First-principles data

At the HSE06 ΔSCF on r2SCAN geometries level, an In atom (with a share of the trapped electrons; neighbours O at 2.13, 2.19, 2.21, 2.28 and 2.41 Å; nearest metal Ga at 2.63 Å; 1.92 Å from the defect) at an O vacancy (charge 0; the missing O was bonded to 1 In and 2 Ga; nearest metals Ga at 1.5 Å, In at 1.9 Å, Ga at 2.2 Å, Ga at 3.4 Å and Ga at 3.5 Å) in amorphous mixed oxide of indium, gallium and zinc in the atomic proportions 3:2:1 (remark: not checked against measurements; a learned potential made the glass) shows a core-electron binding energy shift ΔCEBE of In 3d from the In mean in the defect-free film of -0.67 eV.

According to HSE06 ΔSCF on r2SCAN geometries, a mercury atom occupying an indium lattice site (HgIn) in InP (charge -1, atom: In with 4 P at 2.53 to 2.57 Å, 4.2 Å from the defect) (remark: such values missed their lab check, which had only other elements; one k-point can split like atoms by about 0.3 eV) has an In 3d core-level shift relative to the perfect crystal of -0.31 eV.

At the LAK ΔSCF on r2SCAN geometries level, an In atom (neighbours O at 2.09, 2.17, 2.19 and 2.22 Å; H at 1.74 Å; nearest metal In at 3.27 Å; 1.74 Å from the defect) at interstitial H (charge -1; as H on metal; nearest metals In at 1.7 Å, In at 2.0 Å, In at 3.1 Å, In at 3.5 Å and Ga at 3.7 Å) in amorphous mixed oxide of indium, gallium and zinc in the atomic proportions 10:1:1 (remark: not checked against measurements; a learned potential made the glass; usually not the lowest form at this charge; without the cell's charged background, about 0.2 eV higher per unit of positive charge) shows a core-electron binding energy shift ΔCEBE of In 3d from the In mean in the defect-free film of -0.10 eV.

According to r2SCAN ΔSCF, an In atom (with a share of the trapped electrons; neighbours O at 2.10, 2.17, 2.21 and 2.33 Å; nearest metal In at 2.90 Å; 1.83 Å from the defect) at an O vacancy with one H 2.5 Å away (charge -1; as H on metal; the missing O was bonded to 3 In and 1 Zn; the metals nearest to the vacant site are In at 1.6 Å, In at 1.8 Å, Zn at 2.7 Å, In at 2.7 Å and In at 3.3 Å) in amorphous mixed oxide of indium, gallium and zinc in the atomic proportions 5:1:3 (remark: not checked against measurements; a learned potential made the glass; metals trap two of the electrons, and in HSE06 such forms are almost never as stable as charge +1; without the cell's charged background, about 0.2 eV higher per unit of positive charge) has a core-electron binding energy shift ΔCEBE of In 3d from the In mean in the defect-free film of -0.26 eV.

According to HSE06 ΔSCF on r2SCAN geometries, an In atom (neighbours O at 2.03, 2.12 and 2.19 Å; H at 1.78 Å; nearest metal Zn at 3.30 Å; 1.78 Å from the defect) at an O vacancy holding one H (charge +1; as H on metal; the missing O was bonded to 4 In; nearest metals In at 2.0 Å, In at 2.4 Å, In at 2.5 Å, In at 2.7 Å and Zn at 3.1 Å) in a-In-Zn-O (cation ratio In:Zn = 5:1) (remark: not checked against measurements; a learned potential made the glass; without the cell's charged background, about 0.2 eV higher per unit of positive charge) has a core-electron binding energy shift ΔCEBE of In 3d from the In mean in the defect-free film of 0.48 eV.

According to r2SCAN ΔSCF, an In atom (neighbours O at 2.06, 2.08, 2.10, 2.19 and 2.20 Å; nearest metal Ga at 3.24 Å; 2.18 Å from the defect) at an O vacancy (charge +2; the missing O was bonded to 4 In; nearest metals In at 2.2 Å, In at 2.4 Å, In at 2.7 Å, In at 2.7 Å and In at 3.3 Å) in a-In-Ga-O (cation ratio In:Ga = 3:1) (remark: not checked against measurements; a learned potential made the glass; includes a lasting rearrangement of the glass; without the cell's charged background, about 0.2 eV higher per unit of positive charge) has a core-electron binding energy shift ΔCEBE of In 3d from the In mean in the defect-free film of 0.41 eV.

According to r2SCAN ΔSCF on HSE06 geometries, an In atom (bonded to 5 O at 2.09 to 2.36 Å and 1 H at 2.12 Å; bonded to the added H; 0.4 Å into the amorphous InGaZnO4 from the interface) at an O vacancy with added H (charge +1; 1.0 Å into the amorphous InGaZnO4 from the interface) in a stack of amorphous InGaZnO4 with an amorphous SiO2 overlayer (model #2) (remark: atoms' shifts narrowly missed their lab check; one small model of the interface; includes a wider rearrangement of the stack) has a ΔEB(In 3d) relative to the same atom in the defect-free system of 0.80 eV.

At the HSE06 ΔSCF on r2SCAN geometries level, an In atom (with a share of the trapped electrons; neighbours O at 2.08, 2.20, 2.23 and 2.27 Å; nearest metal In at 3.09 Å; 1.98 Å from the defect) at an O vacancy (charge 0; the missing O was bonded to 4 In; nearest metals In at 1.7 Å, In at 2.0 Å, In at 2.3 Å, In at 2.7 Å and In at 3.4 Å) in amorphous In2O3 (a-In2O3) (remark: not checked against measurements; a learned potential made the glass) shows a core-electron binding energy shift ΔCEBE of In 3d from the In mean in the defect-free film of -0.16 eV.

At the r2SCAN ΔSCF level, the nearest metal to an H on metal at an O vacancy holding one H (charge -1; with two electrons trapped on metals) in amorphous mixed oxide of indium, gallium and zinc in the atomic proportions 3:1:1 (remark: not checked against measurements; a learned potential made the glass; without the cell's charged background, about 0.2 eV higher per unit of positive charge; most sites may ionize in a larger cell; some sites include a lasting rearrangement of the glass; most sites are probably less stable than at charge +1) shows an In 3d XPS binding energy shift from the indium average of the defect-free film, mean of the 4 sites coordinated to 4 O and 1 H of -0.04 eV and an In 3d XPS binding energy shift from the indium average of the defect-free film, mean of the 6 sites coordinated to 5 O and 1 H of -0.01 eV.

At the PBEsol ΔSCF on HSE06 geometries level, an In atom (bonded to 2 O at 2.14 to 2.21 Å and 2 As at 2.57 to 2.61 Å; 3.1 Å from the defect's centre; 0.6 Å into the In0.5Ga0.5As from the interface) at an O vacancy (charge 0; at the interface) in a stack of Al2O3/In0.5Ga0.5As(001) with the substrate ending in a cation plane (remark: atoms' shifts narrowly missed their lab check; one small model of the interface; the alloy is an ordered stand-in; includes a wider rearrangement of the stack; its carriers may lie in a trap of the stack's own; atoms move off their sites) shows a ΔEB(In 3d) relative to the same atom in the defect-free system of 0.23 eV, a ΔEB^initial(In 3d) vs. the same atom without the defect of 0.26 eV and an In 3d chemical shift due to final-state effects, relative to the same atom in the defect-free system of -0.03 eV.

At the HSE06 ΔSCF on r2SCAN geometries level, an In atom (with a share of the trapped electrons; neighbours O at 2.22, 2.22, 2.25, 2.50 and 2.58 Å; nearest metal In at 2.86 Å; 1.9 Å from the defect) at an O vacancy (charge 0; the missing O was bonded to 2 In and 2 Zn; nearest metals In at 1.9 Å, In at 1.9 Å, Zn at 2.2 Å, Zn at 2.3 Å and Ga at 3.4 Å) in amorphous InGaZnO4 (cooled at 3 K/ps) (remark: not checked against measurements; a learned potential made the glass) shows a core-electron binding energy shift ΔCEBE of In 3d from the In mean in the defect-free film of 0.27 eV.

At the HSE06 ΔSCF on r2SCAN geometries level, an In atom (with a share of the trapped electrons; neighbours O at 2.10, 2.15, 2.24 and 2.41 Å; nearest metal In at 2.81 Å; 2.6 Å from the defect) at interstitial H (charge -1; as a hydroxyl; nearest metals Ga at 2.4 Å, In at 2.5 Å, In at 2.6 Å, In at 2.6 Å and In at 2.9 Å) in a-In-Ga-O (cation ratio In:Ga = 2:1) (remark: not checked against measurements; a learned potential made the glass; it may ionize in a larger cell; metals trap two of the electrons, and in HSE06 such forms are almost never as stable as charge +1; without the cell's charged background, about 0.2 eV higher per unit of positive charge) shows a core-electron binding energy shift ΔCEBE of In 3d from the In mean in the defect-free film of -0.76 eV.

At the r2SCAN ΔSCF level, an In atom (neighbours O at 2.08, 2.11, 2.17, 2.25 and 2.35 Å; H at 1.81 Å; nearest metal Zn at 3.03 Å; 1.81 Å from the defect) at interstitial H (charge -1; as H on metal; nearest metals In at 1.8 Å, In at 1.8 Å, In at 3.2 Å, In at 3.5 Å and In at 3.6 Å) in amorphous In-Zn oxide (In:Zn = 2:1) (remark: not checked against measurements; a learned potential made the glass; usually not the lowest form at this charge; includes a lasting rearrangement of the glass; without the cell's charged background, about 0.2 eV higher per unit of positive charge) shows a core-electron binding energy shift ΔCEBE of In 3d from the In mean in the defect-free film of -0.27 eV.

At the HSE06 ΔSCF on r2SCAN geometries level, an In atom (with a share of the trapped electrons; neighbours O at 2.20, 2.28, 2.29 and 2.38 Å; H at 1.83 Å; nearest metal Ga at 2.63 Å; 1.83 Å from the defect) at an O vacancy with one H 2.8 Å away (charge -1; as H on metal; the missing O was bonded to 1 In, 1 Ga and 2 Zn; the metals nearest to the vacant site are Ga at 1.5 Å, In at 1.8 Å, Zn at 2.7 Å, Zn at 2.9 Å and Zn at 3.0 Å) in amorphous mixed oxide of indium, gallium and zinc in the atomic proportions 3:1:2 (remark: not checked against measurements; a learned potential made the glass; it may ionize in a larger cell; metals trap two of the electrons, and in HSE06 such forms are almost never as stable as charge +1; without the cell's charged background, about 0.2 eV higher per unit of positive charge) shows a core-electron binding energy shift ΔCEBE of In 3d from the In mean in the defect-free film of -0.79 eV.

According to LAK ΔSCF on r2SCAN geometries, the nearest metal to an H on metal at an O vacancy holding two H (charge +2) in a-In-Zn-O (cation ratio In:Zn = 1:1) (remark: not checked against measurements; a learned potential made the glass; without the cell's charged background, about 0.2 eV higher per unit of positive charge; some sites include a lasting rearrangement of the glass) has an avg. ΔBE(In 3d) (4 In sites, vs. mean In BE of the defect-free film) of 0.24 eV, an In 3d binding energy minus its mean value in the defect-free film (minimum over 4 In sites) of 0.01 eV and an In 3d BE shift vs. the defect-free film's In mean (highest of 4 sites occupied by In) of 0.47 eV.

According to LAK ΔSCF on r2SCAN geometries, an In atom (with a share of the trapped electrons; neighbours O at 2.19, 2.27, 2.28 and 2.29 Å; nearest metal Zn at 2.55 Å; 2.57 Å from the defect) at interstitial H (charge -1; as a hydroxyl; nearest metals In at 2.6 Å, Zn at 2.7 Å, In at 2.7 Å, Zn at 2.9 Å and Zn at 2.9 Å) in amorphous In-Zn oxide (In:Zn = 1:3) (remark: not checked against measurements; a learned potential made the glass; it may ionize in a larger cell; metals trap two of the electrons, and in HSE06 such forms are almost never as stable as charge +1; includes a lasting rearrangement of the glass; without the cell's charged background, about 0.2 eV higher per unit of positive charge) has a core-electron binding energy shift ΔCEBE of In 3d from the In mean in the defect-free film of -0.35 eV.

At the HSE06 ΔSCF on r2SCAN geometries level, an In atom (with a share of the trapped electrons; neighbours O at 2.16, 2.17 and 2.19 Å; nearest metal Zn at 2.62 Å; 4.66 Å from the defect) at interstitial H (charge -1; as a hydroxyl; nearest metals Zn at 2.1 Å, Zn at 2.3 Å, Zn at 2.4 Å, In at 2.5 Å and In at 2.7 Å) in amorphous mixed oxide of indium, gallium and zinc in the atomic proportions 2:1:3 (remark: not checked against measurements; a learned potential made the glass; the structure isn't a minimum in HSE06; metals trap two of the electrons, and in HSE06 such forms are almost never as stable as charge +1; includes a lasting rearrangement of the glass; without the cell's charged background, about 0.2 eV higher per unit of positive charge) shows a core-electron binding energy shift ΔCEBE of In 3d from the In mean in the defect-free film of -0.22 eV.

According to r2SCAN ΔSCF, an In atom (neighbours O at 2.03, 2.08, 2.09 and 2.20 Å; nearest metal Zn at 3.10 Å; 2.44 Å from the defect) at an O vacancy (charge +2; the missing O was bonded to 1 In, 1 Ga and 1 Zn; nearest metals Zn at 2.3 Å, In at 2.4 Å, Ga at 2.6 Å, In at 3.0 Å and In at 3.2 Å) in amorphous mixed oxide of indium, gallium and zinc in the atomic proportions 2:3:1 (remark: not checked against measurements; a learned potential made the glass; includes a lasting rearrangement of the glass; without the cell's charged background, about 0.2 eV higher per unit of positive charge) has a core-electron binding energy shift ΔCEBE of In 3d from the In mean in the defect-free film of 1.05 eV.

At the r2SCAN ΔSCF level, an In atom (neighbours O at 2.07, 2.08, 2.11, 2.22, 2.32 and 2.39 Å; nearest metal Ga at 2.98 Å) in amorphous mixed oxide of indium, gallium and zinc in the atomic proportions 1:1:2 (defect-free, quenched sample 7) (remark: not checked against measurements; a learned potential made the glass) shows a core-electron binding energy shift ΔCEBE of In 3d from the In mean in the defect-free film of -0.29 eV.